Task: estimate the r2SCAN+rVV10 result for tungsten difluoride dioxide in Fmm2, orthorhombic.
Answer: frequency of the lowest-lying optical mode 189 cm⁻¹, max. Gamma-point phonon frequency (incl. LO/TO splitting) 998 cm⁻¹ and summed width of the hyperbolic frequency windows 495 cm⁻¹

Q: What does r²SCAN give for MoP<sub>2</sub>V in P-6m2, hexagonal?
A: The net magnetization is 0.00 μ_B/atom.

Q: What does HSE give for As<sub>3</sub>Ba<sub>4</sub>Cd<sub>2</sub>Sb in Cm, monoclinic?
A: The calculated minimum direct energy gap is 1.08 eV.

Task: estimate the r2SCAN+rVV10 result for CaInSe<sub>2</sub> in P4/nmm, tetragonal.
Answer: cell volume per atom 25.5 Å³/atom

Q: What does GGA-PBEsol give for HgS<sub>2</sub>Ta in P6<sub>3</sub>/mmc, hexagonal?
A: The ΔH<sub>f</sub> is -0.84 eV atom⁻¹.

Q: What does r²SCAN give for Al<sub>3</sub>RuSi<sub>2</sub>Th<sub>3</sub> in P-62m, hexagonal?
A: The net magnetization is 0.00 μ_B/atom.

Task: estimate the HSE result for Ba<sub>2</sub>LuO<sub>6</sub>Sb in Fm-3m, cubic.
Answer: cell volume per atom 14.6 Å³/atom

Q: What does GGA-PBEsol give for Li<sub>2</sub>Sb<sub>4</sub>SiZn<sub>3</sub> in I-42m, tetragonal?
A: The cell volume per atom is 23.3 Å³/atom.

Task: estimate the r2SCAN+rVV10 result for BeSiF6 in R-3.
Answer: ΔH<sub>f</sub> -3.38 eV atom⁻¹

Task: estimate the GGA-PBEsol result for AsCTa<sub>2</sub> in P6<sub>3</sub>/mmc, hexagonal.
Answer: net magnetization 0.00 μ_B/atom

Q: What does r²SCAN give for Na2PdH2 in I4/mmm?
A: The ΔH<sub>f</sub> is -0.32 eV atom⁻¹.

Task: estimate the a calculation of effective masses (r2SCAN on HSE06's structure, without spin-orbit coupling) result for β-tellurium trioxide.
Answer: ⟨m<sub>h</sub>*⟩ (r²SCAN) 3.61 m₀, conduction-band density of states effective mass 0.58 m₀, minimum directional electron effective mass 0.46 m₀, heaviest principal electron mass 0.68 m₀, vertical energy gap from the conduction band edge to the next band up 5.00 eV and DOS effective mass m<sub>d</sub>* for holes 9.33 m₀